First-principles data

At the r²SCAN level, the threading edge dislocation (TED) in InN (space group #186) (Burgers vector 1/3⟨11-20⟩, line along [0001], glide plane (1-100), core structure: 5/7 ring, dipole array with cores 19 Å apart) (remark: not checked against measurements) shows a Kb²/4π of 0.529 eV/Å and a volume change per unit length of dislocation of 0.6 Å³/Å.

At the r²SCAN level, the Frank partial bounding an extrinsic stacking fault in BAs (space group #216) (Burgers vector 1/3⟨111⟩, line along ⟨110⟩, fault plane (111), core structure: 5/7 ring, with every atom fourfold, dipole array with cores 17 Å apart) (remark: not checked against measurements) shows a Kb²/4π of 0.612 eV/Å and an excess volume per unit length, mean of the As and B cores of 2.5 Å³/Å.

At the r²SCAN level, the perfect 60° dislocation in ZnTe (space group F-43m) (Burgers vector 1/2⟨110⟩, line along ⟨110⟩, glide plane (111), core structure: glide set, with a 5/7 ring and a single period, dipole array with cores 21 Å apart) (remark: not checked against measurements) shows a Kb²/4π of 0.302 eV/Å and an excess volume per unit length, mean of the Te and Zn cores of 0.8 Å³/Å.

According to r²SCAN, the screw-oriented perfect dislocation in Ge (space group #227) (b = 1/2⟨110⟩, line direction ⟨110⟩, lowest-energy core found, periodic dislocation dipole, core separation 20 Å) (remark: not checked against measurements) has a Kb²/4π of 0.419 eV/Å and a volume change per unit length of dislocation of 3.6 Å³/Å.

According to r²SCAN, the Frank partial bounding an extrinsic stacking fault in GaP (space group #216) (Burgers vector b = 1/3⟨111⟩, dislocation line ∥ ⟨110⟩, stacking fault plane (111), most stable core found, periodic dipole array, core–core distance 19 Å) (remark: not checked against measurements) has a Kb²/4π of 0.384 eV/Å and an excess volume per unit length, mean of the Ga and P cores of 1.7 Å³/Å.

According to r²SCAN, the 90° Shockley partial dislocation on the basal plane in AlN (space group #186) (slip vector 1/3⟨1-100⟩, slip plane (0001), line sense along ⟨11-20⟩, minimum-energy core found, arrayed dipoles with a core-to-core spacing of 14 Å) (remark: not checked against measurements) has a Kb²/4π of 0.283 eV/Å and an excess volume per unit length, mean of the Al and N cores of 1.1 Å³/Å.

At the r²SCAN level, the full 60° dislocation in InAs (space group #216) (Burgers vector 1/2⟨110⟩, line along ⟨110⟩, glide plane (111), core structure: glide set, with a 5/7 ring and a single period, dipole array with cores 21 Å apart) (remark: not checked against measurements) shows a Kb²/4π of 0.345 eV/Å and an excess volume per unit length, mean of the As and In cores of 0.3 Å³/Å.

At the r²SCAN level, the Frank partial bounding an extrinsic stacking fault in BN (space group #216) (Burgers vector b = 1/3⟨111⟩, dislocation line ∥ ⟨110⟩, stacking fault plane (111), most stable core found, periodic dipole array, core–core distance 12 Å) (remark: not checked against measurements) shows a Kb²/4π of 1.013 eV/Å and an excess volume per unit length, mean of the B and N cores of 2.5 Å³/Å.

According to r²SCAN, the 90-degree Shockley partial in GaSb (space group #216) (Burgers vector 1/6⟨112⟩, line along ⟨110⟩, glide plane (111), core structure: glide set, with the single-period reconstruction, dipole array with cores 21 Å apart) (remark: not checked against measurements) has a Kb²/4π of 0.142 eV/Å and an excess volume per unit length, mean of the Ga and Sb cores of -0.1 Å³/Å.

At the r²SCAN level, the perfect screw dislocation in SiC (space group F-43m) (Burgers vector 1/2⟨110⟩, line along ⟨110⟩, lowest core structure found, dipole array with cores 15 Å apart) (remark: not checked against measurements) shows a Kb²/4π of 0.899 eV/Å and a volume change per unit length of dislocation of 2.3 Å³/Å.